When Ba2SeS3 (space group P1) is calculated with HSE (remark: doubtful: it includes the strain energy of another functional's geometry), the E$_{mix}$ (ref. BaS$_{2}$ and BaSe$_{2}$, both C2/c) is 10.93 meV atom⁻¹.